Computed values

Compound & Space group & System & Functional & Remark & Result \\
\hline
C3H3BrN2O3 & P2_1/m & - & SCAN+rVV10 & - & calculated lowest direct band-gap energy E_dir 3.163 eV \\
Sn2Cs2STe2 & C2/m & - & HSE06 & - & calculated lowest direct band-gap energy E_dir 0.967 eV; hole effective mass mh* harmonically averaged over directions 0.158 m_e \\
ordered In0.6Ga0.4P & C2 & - & HSE06 & - & calculated lowest direct band-gap energy E_dir 1.841 eV \\
PbFI & - & sheet, +2% in-plane uniaxial strain perpendicular to the shortest lattice vector & GW (G₀W₀@r2SCAN) & - & calculated lowest direct band-gap energy E_dir 4.404 eV \\
Pb2CdBr6 & P-31m & - & LDA & - & calculated lowest direct band-gap energy E_dir 2.543 eV \\
ordered In0.25Ga0.75Te0.5Se0.5 & Cm & - & HSE06+D3 & - & calculated lowest direct band-gap energy E_dir 1.021 eV \\
C12H6N2O2S & P21/c & at 2 GPa & PBE0 & - & calculated lowest direct band-gap energy E_dir 3.870 eV \\
InCd2SbO6 & R3 & - & HSE06 & - & calculated lowest direct band-gap energy E_dir 2.407 eV; hole effective mass mh* harmonically averaged over directions 2.340 m_e \\
BaMg2Si2O7 & C2/c & - & DSH & - & calculated lowest direct band-gap energy E_dir 8.833 eV \\
ordered Ga0.625Al0.375Te0.125Se0.875 & P3m1 & ε_biax = -1.5% in the (0001) plane & SCAN & - & calculated lowest direct band-gap energy E_dir 0.897 eV \\
BiScPb2O6 & R-3 & -0.75% [0001] uniaxial strain & HSE06 & - & calculated lowest direct band-gap energy E_dir 2.846 eV; E_strain 0.387 meV atom⁻¹; uniaxial stress σ (positive in tension) -1.187 GPa \\
C10H16N2O3Se4 & C2/c & - & HSE06+D3(BJ) & - & calculated lowest direct band-gap energy E_dir 3.470 eV \\
ordered ZnSn0.5Ge0.5WO6 & P-3 & - & M11 & - & calculated lowest direct band-gap energy E_dir 9.537 eV \\
Bi6Se4S2Te3 & Cm & - & PBE0 & - & calculated lowest direct band-gap energy E_dir 2.275 eV \\
ordered Hf0.8Ti0.2SSe & P3m1 & - & r2SCANh & doubtful: the run may have ended in a false, metastable or unconverged electronic or spin state & calculated lowest direct band-gap energy E_dir 0.574 eV \\
C16H4I4Sb4 & P-1 & under 1.5 GPa & HSE06+D3(BJ) & doubtful & calculated lowest direct band-gap energy E_dir 0.773 eV \\